First-principles data

According to DFT (r2SCAN), SnHfO4 (P2_1/c, #14) has a Debye temperature from elastic constants of 513.4 K.

According to r²SCAN+rVV10, SrPbCl2I2 (P-1) has a transverse sound velocity vt of the polycrystalline aggregate of 1.299 km s⁻¹ and a Debye temperature from elastic constants of 132.1 K.

At the mBEEF level, ScCdAu4 (F-43m) shows a density of states within about 0.2 eV of the Fermi energy of 0.543 states/eV per atom.

According to AM05, ZnRb2F4 (I4/mmm, #139) (fixed Rb2CdF4 cell) has a softest optical mode frequency at q = 0 (negative if unstable) of -47.55 cm⁻¹.

At the hybrid DFT (HSE06) level, NiRh2ZnC (P4/mmm, #123) shows a C33 of 376.0 GPa, a C44 of 77.18 GPa, a Poisson's ratio (Hill) of 0.309, a speed of sound (longitudinal, polycrystalline) of 6.237 km s⁻¹, a transverse sound velocity vt of the polycrystalline aggregate of 3.278 km s⁻¹ and a Debye temperature from elastic constants of 478.5 K.

According to r²SCAN+SOC, ZnAu2Y2La (I4mm, #107) has a heat of formation of -0.73 eV/atom.

At the DFT (PBEsol) level, AuMg2N (R3m, #160) shows a heat of formation of -0.61 eV/atom.

At the hybrid DFT (HSE06) level, Ag2SrS2 (I4_1/amd, #141) (under uniaxial strain of +1% in the [110] direction) shows a softest optical mode frequency at q = 0 (negative if unstable) of 21.05 cm⁻¹.

At the DFT (PBEsol) level, CuRuTi (I4mm, #107) shows a heat of formation of -0.24 eV/atom.

According to DFT (PBEsol), YAgCs2Cl6 (Fm-3m, #225) has an atomic volume of 29.5 Å³ per atom.

At the MACE-MPA-0 (machine-learned potential) level, Cu2GeS3 (Imm2, #44) (under uniaxial strain of -2.25% in the [010] direction) shows a softest optical mode frequency at q = 0 (negative if unstable) of 69.57 cm⁻¹.

According to rev-vdW-DF2, AlTlCu2Se4 (I-4, #82) (remark: doubtful: it includes the strain energy of another functional's geometry) has a heat of formation of -0.40 eV/atom.

According to HSE12, NiPtY2 (P4/mmm, #123) (remark: without LO-TO splitting) has a highest phonon wavenumber at q = 0 (without LO–TO splitting) of 200 cm⁻¹.

According to rev-vdW-DF2, Mn5As (Cmmm, #65) (remark: doubtful: it includes the strain energy of another functional's geometry) has a heat of formation of -0.07 eV/atom.

According to hybrid DFT (HSE06), SnGeSi4 (I-4m2, #119) ((001) biaxial strain, ε = -1.5%) has a calculated energy gap of 0.76 eV.

At the TPSS level, LaLiS2 (I4_1/amd, #141) shows a harmonic mean of the directional hole effective masses of 0.923 m0.